Computed values

At the r2SCAN+D3(BJ) level, Fr2RhF5 [P4/mmm] (-2% biaxial strain in the (001) plane) shows a magnetic moment per atom of 0.0 μB/atom.

At the r2SCAN+D3(BJ) level, HfZrPtSe$_{6}$ [P3m1] (+1.12% shear strain between [11-20] and [1-100]) (remark: without LO-TO splitting) shows a highest phonon wavenumber at q = 0 (without LO–TO splitting) of 268 cm⁻¹.